| Compound | Space group | System | expt. | Method | Remark | Result |
|---|---|---|---|---|---|---|
| MgIn2As2 | - | film with its surfaces parallel to the (10-10) planes, approximately 10 Å thick, indexed in the unit cell of the ordered structure | - | BEEF-vdW | - | E_vac − EF 5.0 eV |
| Cu2HgGeSe3Te | Cm | Si on the Ge site (Si_{Ge}), on 1 of 4 sublattice sites | - | r2SCAN | - | length of lattice vector a 8.340 angstrom; unit-cell edge length b 8.313 angstrom; cell parameter along the c axis 6.956 angstrom; ⟨d⟩ from the doped site to its 4 NNs 2.375 angstrom; ΔV_atom/V_atom -0.675 % |
| Zn2AlNO2 | Cmc2_1 | Pb on the Al site (Pb_{Al}), on 1 of 6 sublattice sites | - | r2SCAN0 | - | calculated width of the largest electronic gap close to EF 1.269 eV; calculated E_LUMO − E_HOMO 1.170 eV; net spin magnetic moment per cell 0.999 μ_B; highest spin magnetic moment among all atomic sites 0.222 μ_B |
| V7Al | R-3m | Ga on the Al site (Ga_{Al}), on 1 of 4 sublattice sites | - | r2SCAN+SOC | - | substitution energy -0.1 eV |
| (010) BaHOBr surface | Pnma | thickness t = 6.5 Å | - | HSE06 | - | calculated minimum direct band gap 5.241 eV |
| Ta3Nb2TiC6 | P1 | neutral C-site vacancy (V_{C}) (site 1 of 6), 24-atom simulation cell | - | PBEsol | doubtful: it relaxed to a cell whose proportions differ from the given one's by over 8% | N(E) within ~0.4 eV of EF 0.331 states/eV per atom |
| MgY2Ni | P4/mmm | - | - | PBEsol | - | ΔHf -0.2 eV/atom |
| CaMgAgGaSe4 | I-4 | - | - | SOGGA | - | aggregate shear-wave velocity VS 1.357 km s⁻¹; θD from elastic constants 153.2 K |
| Sb4STe5 | - | two-dimensional (2D) nanosheet | - | PBEsol | doubtful | E_vac − E_VBM 4.9 eV |
| KCuBi2S4 | P2_1 | Ag on the Cu site (Ag_{Cu}), on 1 of 4 sublattice sites | - | HSE06 | - | calculated width of the largest electronic gap close to EF 1.592 eV; calculated E_LUMO − E_HOMO 1.592 eV |
| LuVO4 | - | film with its surfaces parallel to the (001) planes, around 8 Å in thickness, indices relative to the ordered structure's axes, outermost O exchanged for Se | - | HSE12s | doubtful: this k-mesh is coarse for a metal | E_vac − EF 5.1 eV |
| ZrNbN | P4/nmm | (110) surface, 9.3 Å film | - | PET-OMat-S (machine-learned potential) | - | E_surf 1.6 J/m² |
| L12 AuCu3 | Pm-3m | Co substituting for Au, 1 in 8 | - | r2SCAN+rVV10 | - | N(E) within ~0.4 eV of EF 0.285 states/eV per atom; spin polarization near EF -1.07 %; highest spin magnetic moment among all atomic sites 1.923 μ_B |
| (11-20) Ru2CoNi3 surface | P3m1 | thickness t = 5.2 Å | - | HSE06 | doubtful: the cells may be in different spin or electronic states, so their differences needn't come from the stated change | magnetization M 1.3 Bohr magnetons per atom |
| CaZnGe | P63/mmc | (11-20) surface, 4.2 Å film | - | HSE06 | - | E_vac − E_VBM 3.3 eV |
| PbSe | P6_3/mmc | - | PbSe (rocksalt, Fm-3m): smallest direct gap 0.29 eV (300 K) | HSE06 | - | calculated minimum direct band gap 0.147 eV |
| MgZn3Se2Te2 | Pmm2 | - | - | optPBE-vdW | - | V/N 28 A^3/atom |
| CaLa2As2 | P4/mbm | - | - | PBEsol | without LO-TO splitting | highest-frequency Γ mode without LO–TO splitting 190 cm⁻¹ |
| Al3N2P | I-4m2 | neutral P vacancy, 54-atom cell, from the pure elements | - | BLYP+D3(BJ) | doubtful: it includes the strain energy of another functional's geometry | formation energy 1.3 eV |
| HoCu2Si2 | I4/mmm | neutral Ho-site vacancy (V_{Ho}), 25-atom simulation cell | - | optB86b-vdW+U+SOC | - | N(E) within ~0.4 eV of EF 0.287 states/eV per atom; net spin magnetic moment per cell 15.66 μ_B; highest spin magnetic moment among all atomic sites 3.857 μ_B; maximum absolute local orbital moment 3.226 μ_B |
| Ca5Hg3 | Fmmm | Ga on the Hg site (Ga_{Hg}) (9-fold site), on 1 of 12 sublattice sites | - | BEEF-vdW | - | N(E) within ~0.4 eV of EF 0.914 states/eV per atom |
| Fe2Ni7 | P-31m | (0001) surface, 6.0 Å film | - | PET-OMat-S (machine-learned potential) | - | E_surf 1.9 J/m² |
| YAgCuIn | F-43m | - | - | WC | doubtful: it includes the strain energy of another functional's geometry | ΔHf -0.4 eV/atom |
| (010) CdZn2O3 surface | Cc | thickness t = 5.0 Å | - | PBEsol | - | E_surf 1.0 J/m² |
| RbInBiH | R3m | neutral Bi-site vacancy (V_{Bi}), 32-atom simulation cell | - | N12 | doubtful | net spin magnetic moment per cell 0.316 μ_B; highest spin magnetic moment among all atomic sites 0.023 μ_B |
| HMnNiO3 | Cmc2_1 | neutral Mn-site vacancy (V_{Mn}), 24-site supercell, all Δμ = 0 relative to the elemental phases | - | r2SCAN | - | formation energy 6.2 eV |
| (100) YCoSn surface | Pnma | thickness t = 10.8 Å | - | PBEsol | - | E_surf 1.5 J/m² |
| BaMo6Te6 | P-6 | neutral Mo vacancy (site 1 of 2), 26-atom cell | - | PBEsol | - | calculated width of the largest electronic gap close to EF 0.463 eV; calculated E_LUMO − E_HOMO 0.000 eV |
| CdO | Fm-3m | - | - | HSEsol | - | N(E) within ~0.4 eV of EF 0.018 states/eV per atom |
| Ir2Rh | I4/mmm | - | - | HSE06 | doubtful: it includes the strain energy of another functional's geometry | ΔHf 0.0 eV/atom |
| Zn6S5Se | P1 | neutral Zn-site vacancy (V_{Zn}) (site 3 of 6), 36-site supercell, all Δμ = 0 relative to the elemental phases | - | r2SCAN | - | formation energy 4.6 eV |
| Au3Ag12Cu | P4/mmm | Ni on the Au site (Ni_{Au}) (site 1 of 2), on 1 of 6 sublattice sites | - | r2SCAN | - | length of lattice vector a 4.082 angstrom; cell parameter along the c axis 16.09 angstrom; ⟨d⟩ from the doped site to its 12 NNs 2.841 angstrom; ΔV_atom/V_atom -1.340 % |